Calculated properties

Within transition-state theory on rev-vdW-DF2//r2SCAN+rVV10, TiCl4 adsorbed on a full inhibitor layer of bis(dimethylamino)dimethylsilane (bound by SiMe2(NMe2)2 + H* → SiC4H12N* + C2H7N; 2.1 per nm²) on amorphous SiO2 surface with an OH density of 4.1 nm⁻² (supercell area 1.45 nm², p_gas = 10 Pa) (remark: not checked against measurements; one patch of a glass that a learned potential made; the slab has a lower form; with estimated vibrations) is found to have a log10 θ_eq of the intact molecule at 250 °C, neglecting reactions of -9.7.

Within transition-state theory on r2SCAN+rVV10, pentakis(dimethylamido)tantalum adsorbed on amorphous HfO2 surface with an OH density of 6.7 nm⁻² (supercell area 1.19 nm², p_gas = 10 Pa) (remark: not checked against measurements; a lower, reacted state exists; one patch of a glass that a learned potential made) is found to have a log10 θ_eq of the intact molecule at 250 °C, neglecting reactions of -3.8.

Pentakis(dimethylamido)tantalum adsorbed on a full inhibitor layer of acetylacetone (enol) (bound by Hacac → C5H7O2* + ½ H2; 2.5 per nm²) on clean Ru(0001) (supercell area 1.57 nm², p_gas = 10 Pa) was studied in transition-state theory on optB88-vdW//r2SCAN+rVV10 (remark: not checked against measurements; with estimated vibrations), where its log10 θ_eq of the intact molecule at 250 °C, neglecting reactions equals -4.1.

Within transition-state theory on rev-vdW-DF2//r2SCAN+rVV10, HfCl4 adsorbed on a full inhibitor layer of acetylacetone (enol) (bound by Hacac → C5H7O2* + ½ H2; 2.7 per nm²) on clean W(110) (supercell area 1.48 nm², p_gas = 10 Pa) (remark: not checked against measurements; with estimated vibrations) is found to have a log10 θ_eq of the intact molecule at 250 °C, neglecting reactions of -10.4.

Chlorotrimethylsilane adsorbed on a-Si3N4 with 4.3 NH2/nm² and 4.3 NH/nm² (supercell area 1.16 nm², p_gas = 10 Pa) was studied in transition-state theory on ωB97M-V//r2SCAN+rVV10 (remark: not checked against measurements; one patch of a glass that a learned potential made; the slab has a lower form), where its log10 θ_eq of the intact molecule at 250 °C, neglecting reactions equals -6.9.

Bis(ethylcyclopentadienyl)ruthenium adsorbed on TiN(111) with NH adsorbed at full coverage in the would-be N positions of the next layer (supercell area 0.93 nm², p_gas = 10 Pa) was studied in transition-state theory on optB88-vdW//r2SCAN+rVV10 (remark: not checked against measurements), where its log10 θ_eq of the intact molecule at 250 °C, neglecting reactions equals -2.9.

Within transition-state theory on HSE06-D3(BJ)//r2SCAN+rVV10, tetrakis(dimethylamido)hafnium adsorbed on a full inhibitor layer of butylphosphonic acid (bound by BuPO3H2 + OH* → PC4H10O3* + H2O; 5.4 per nm²) on amorphous Al2O3 surface with an OH density of 7.2 nm⁻² (supercell area 1.11 nm², p_gas = 10 Pa) (remark: not checked against measurements; one patch of a glass that a learned potential made; the reference layer relaxed to a lower form; the slab has a lower form; with estimated vibrations) is found to have a log10 θ_eq of the intact molecule at 250 °C, neglecting reactions of -9.7.

Within transition-state theory on r2SCAN+rVV10, tris(dimethylamino)(methyl)silane adsorbed on bare Mo(110) (1.12 nm² cell, gas at 10 Pa) is found to have a log10 θ_eq of the intact molecule at 250 °C, neglecting reactions of -1.3.